Computed values

Calculations on the F-Y pair (F_O–Y_Zr) in ordered Hf0.5Zr0.5O2 (Pc) (polar orthorhombic phase, Hf and Zr in alternate (001) planes, charge -1, spin 1/2, on the O site with 1 Hf and 2 Zr at a mean 2.11 Å, about C1 symmetry, nucleus: Y with 7 O at 2.14 to 3.05 Å and 1 F at 2.34 Å, part of the defect, 4.01 Å from the atom with the most spin) with HSE06 hybrid DFT (remark: hardly checked against measurements for such a metal; this charge is never the stable one; the isotropic part lacks core polarization) yield a smallest-magnitude principal value of the ⁸⁹Y hyperfine tensor of 0.05 MHz, an intermediate-magnitude principal component of A(⁸⁹Y) of 0.13 MHz and an yttrium-89 principal hyperfine coupling of greatest magnitude of 0.20 MHz.